Computed values

| Compound | Space group | System | Method | Remark | Result | experiment |
|---|---|---|---|---|---|---|
| cadmium silicon phosphide | I-42d, #122 | - | r2SCAN+rVV10, averaged at 300 K | - | average hole effective mass 0.44 m₀ | hole mass 0.7 m_e (chalcopyrite) |
| Cs2TeI4 | P4/mmm | - | r2SCAN, of the electrons alone, at long wavelengths | - | Δn 0.403; n 1.923 | - |
| CdPtSb | F-43m, #216 | - | DFT-r2SCAN | - | formation energy per atom -0.41 eV atom⁻¹ | - |
| ZrZnN2 | R-3m, #166 | - | r2SCAN+D4 with independent particles and r2SCAN+D4's gap | - | ε∞ (IPA) 8.71; polarization-dependent absorption edge shift 0.25 eV | - |
| Al2Pd2Ca | I4/mmm, #139 | - | DFT-PBEsol | - | average volume per atom 18.6 Å³/atom | - |
| sodium pertechnetate | Fd-3m, #227 | - | DFT-r2SCAN | - | formation energy per atom -1.73 eV atom⁻¹ | - |
| LiHCl2 | Pnnm, #58 | - | DFT-HSE06 | - | theoretical smallest direct gap 7.62 eV | - |
| Ti3Rb2O7 | R-3m, #166 | - | DFT-PBEsol | without LO-TO splitting | highest optical phonon frequency at Γ 906 cm⁻¹ | - |
| KInC2O6 | R-3, #148 | - | DFT-r2SCAN | - | formation energy per atom -1.74 eV atom⁻¹ | - |
| PbGeSe2 | R3m, #160 | - | DFT-HSE06 | - | theoretical smallest direct gap 0.67 eV | - |
| K2RbP | Fm-3m, #225 | temperature: 600, carriers: holes, doping: 21 | strained cells' stresses (r2SCAN+rVV10) | - | P-wave modulus (AMSET input) 34 GPa | - |
| CuRbSe | P63/mmc, #194 | - | r2SCAN+rVV10 with independent particles and HSE06's gap, where absorption reaches 1 per μm | - | photon energy at which the absorption coefficient reaches 1 μm⁻¹ 1.33 eV | - |